compound, space group, case, functional, remark, result
ordered InP0.5As0.5, No. 115, uniaxial strain ∥ [001]: +1%, SevenNet-l3i5+D3(BJ) (machine-learned potential), -, E_strain 0.509 meV/atom; applied uniaxial stress (σ > 0 for tension) 0.601 GPa
HfSn3S8, -, "atomically thin sheet, biaxial strain ε∥ = +2%", MACE-MPA-0+D3(BJ) (machine-learned potential), -, E_strain 9.317 meV/atom; mean in-plane 2D stress (positive = tensile) 1.790 N/m
AlN, F-43m, -1.6% biaxial strain in the (001) plane, DFT-PBE, -, E_strain 4.885 meV/atom; average in-plane stress (tensile positive) -4.698 GPa
Sb2Se2Te, -, "atomically thin sheet, biaxial strain ε∥ = +0.75%", HSE06+D3(BJ), doubtful: it includes the strain energy of another functional's geometry, E_strain 3.846 meV/atom